Simulation summary

crystal; space group; case; functional; result
beta-iron disilicide; -; point defect W_Fe (site 2 of 2), 1/8 substitution; MACE-MPA-0+D3(BJ) (machine-learned potential); substitution energy 1.88 eV
CdHgZn2Se4; Pm; -; DFT (PBEsol); bulk modulus K 56 GPa
niobium; #229; point defect Ce_Nb, 1/32 substitution; HSE12; N(E) within ~0.4 eV of EF 1.045 states/eV per atom
Ag2PdF5 (100) surface; #15; 10.0 Å thick; hybrid DFT (HSE06); computed electronic band gap 0.00 eV